Formula, System, Functional, Remark, H–Cl separation at the saddle point for the bond that forms [Å], Mo–Ge separation at the saddle point for the bond that forms [Å], Ge–H separation at the saddle point for the bond that breaks [Å], Lower bound on the imaginary frequency of the transition state [cm^-1]
2×1 reconstruction of the Si0.5Ge0.5 (100) surface terminated with one hydrogen per dimerized atom, "reaction Ge-H* + MoOCl4 → Ge-MoOCl3* + HCl, lateral cell area: 1.22 nm²", r²SCAN+rVV10, one random arrangement of the alloy, 1.74, 2.88, 1.77, 516